ωB97M-V//PBE0-D3(BJ) gives the gas-phase reaction V(OiPr)4 + NH3 → V(NH2)(OiPr)3 + iPrOH (remark: not checked against measurements; the barrier from the reactants' complex may be much higher) a single-step enthalpy of the transition state relative to separated reactants at 298 K of 65.1 kJ/mol, a GTS − ΣG(separated reactants) at 298 K and 1 bar, one step of 115 kJ/mol, a GTS − ΣG(separated reactants) at 500 K and 1 bar, one step of 149 kJ/mol and a GTS − ΣG(separated reactants) at 700 K and 1 bar, one step of 181 kJ/mol.
HSE06 on r2SCAN geometries gives a Ga atom (bonded to 6 O; to 5 O without the defect; 3.37 Å from the defect) at interstitial H (charge -1; as H on metal; nearest metals Zn at 1.7 Å, Ga at 1.9 Å, Ga at 2.5 Å, Ga at 2.8 Å and Zn at 3.1 Å) in In-Ga-Zn oxide (amorphous, 1:2:1 metal atomic ratio) (remark: such values missed their lab check; a learned potential made the glass; usually not the lowest form at this charge; includes a lasting rearrangement of the glass) a gallium-71 quadrupolar coupling C_Q of -8.1 MHz.
r2SCAN+rVV10 gives Ti(NMe2)4 adsorbed on bare anatase TiO2(101) (adsorbed without dissociation, 0.52/nm²) (remark: partly dissociated, with a bond stretched by over 18%; at best metastable, as a reacted form is lower in r2SCAN+rVV10) a surface distortion energy of 1.62 eV, a deformation energy of the adsorbate of 3.26 eV, an interaction energy (E_int) of the distorted fragments, adsorbate and surface of -7.01 eV and a nonlocal correlation contribution to the adsorption energy (dispersion) of -1.08 eV.
r²SCAN gives V on Si's site at the 90° Shockley partial in Si (space group Fd-3m) (Burgers vector 1/6⟨112⟩, line along ⟨110⟩, glide plane (111), core structure: glide set, with the double-period reconstruction, one defect per 15.4 Å of line) a dNN(V), bulk, q = -1 of 2.43 angstrom, a Löwdin partial charge of V in the bulk for the -1 charge state of 0.72 e and a Hirshfeld magnetic moment of V in the bulk in charge state -1 of 1.90 μ_B.
LAK on r2SCAN geometries predicts that an In atom (bonded to 6 O; 3.55 Å from the defect) at interstitial H (charge -1; as a hydroxyl; nearest metals Zn at 2.6 Å, In at 2.6 Å, Zn at 3.0 Å, In at 3.0 Å and In at 3.2 Å) in amorphous In-Ga-Zn oxide (In:Ga:Zn = 5:1:3) (remark: such values missed their lab check, which had only other elements; a learned potential made the glass; it may ionize in a larger cell; metals trap two of the electrons, and in HSE06 such forms are almost never as stable as charge +1; includes a lasting rearrangement of the glass) has a quadrupole coupling constant C_Q of ¹¹⁵In of -332 MHz.
LAK on r2SCAN geometries predicts that an In atom (bonded to 4 O at 2.04 to 2.09 Å) in amorphous indium zinc oxide with an atomic In:Zn ratio of 5:1 (defect-free quenched configuration #1) (remark: such values missed their lab check, which had only other elements; a learned potential made the glass) has a quadrupole coupling constant C_Q of ¹¹⁵In of 165 MHz.
r2SCAN-D4/SMD//B3LYP-D4 gives Si–Si bond rupture in aqueous medium with F⁻ as the etching species (silicon represented by the cluster Si(SiH3)2(OH)–SiH3) (no further explicit waters, etchant at 1 mol/L, associative path) (remark: this method missed its lab check; with so few waters the separated reactants lie too high, so the etchant seems too reactive) a free energy of the pre-reaction complex with respect to the isolated reactants at 25 °C of -50.3 kJ/mol, a first transition-state free energy referenced to the reactants at infinite separation (silicon–fluorine bond formation, 25 °C) of -20.9 kJ/mol, a ΔG of the first intermediate (adduct) vs. separated reactants at 25 °C of -51.9 kJ/mol, a relative Gibbs energy of TS2 (Si-Si cleavage, 25 °C, separated reactants = 0) of -21.0 kJ/mol, a relative Gibbs energy ΔG of INT2 (bond cleaved, incoming group bound to the central atom, 25 °C, separated reactants as zero) of -34.7 kJ/mol and a ΔG‡ for H transfer via TS3 measured from the separated reactants at 25 °C of -41.0 kJ/mol.
r2SCAN+rVV10//rev-vdW-DF2 gives a layer of surface-bound CH3CH(CH3)O on (131)-oriented C54-TiSi2 with silicon–titanium termination (unit cell with a < b < c) (surface cell area 1.11 nm²) (remark: not checked against measurements; a forced packing, past saturation) an adsorbate formation energy, averaged over all adsorbates at 6.3/nm², with respect to CH4(g), H2O(g) and H2(g) of 1.53 eV.
transition-state theory on HSE06-D3(BJ)//r2SCAN+rVV10 gives the reaction [C6H5N]H* + MoCl5 → [C6H5N]MoCl4* + HCl at a full inhibitor layer of aniline (bound by aniline + OH* → C6H6N* + H2O; 3.6 per nm²) on native oxide of Co metal (wurtzite CoO(0001) model, 5.7 bridging OH groups per nm²) (surface cell area 1.40 nm², p = 10 Pa) (remark: not checked against measurements; from a constrained structure, not a true saddle; its electronic state is in doubt; the adsorbed precursor is ionized, so this holds only at about one per cell; with estimated vibrations) a log10 k_fwd (k_fwd in s⁻¹, adsorbed reactant) at 400 °C of 5.2.
transition-state theory on r2SCAN+rVV10 gives tetrakis(dimethylamido)hafnium adsorbed on a full inhibitor layer of aniline (bound by aniline + OH* → C6H6N* + H2O; 4.3 per nm²) on a-InGaZnO4 with a surface OH coverage of 6.9 per nm² (1.16 nm² supercell) (remark: not checked against measurements; one patch of a glass that a learned potential made; the slab has a lower form; with estimated vibrations) an Arrhenius Ea for molecular desorption at 250 °C of 0.74 eV, a log10 of the desorption prefactor of the molecularly adsorbed species in s⁻¹ at 250 °C of 19.1, a log10 of the rate coefficient for molecular desorption in s⁻¹ at 150 °C of 10.3 and a log10 of the rate coefficient for molecular desorption in s⁻¹ at 250 °C of 12.0.
rev-vdW-DF2 gives WOCl/t-WSi2(112) (Si-terminated) (remark: this method missed its lab check on binding energies) a Gibbs adsorption energy within the harmonic approximation at 200 °C and 10 Pa of -4.62 eV, a Gibbs adsorption energy within the harmonic approximation at 300 °C and 10 Pa of -4.32 eV and a Gibbs adsorption energy within the harmonic approximation at 400 °C and 10 Pa of -4.03 eV.
rev-vdW-DF2 predicts that adsorbed CH3NH2 on β-phase Mo2N(001) with a mixed Mo–N termination (remark: this method missed its lab check on binding energies) has a Gibbs adsorption energy within the harmonic approximation at 200 °C and 10 Pa of -0.20 eV, a Gibbs adsorption energy within the harmonic approximation at 300 °C and 10 Pa of 0.04 eV and a Gibbs adsorption energy within the harmonic approximation at 400 °C and 10 Pa of 0.29 eV.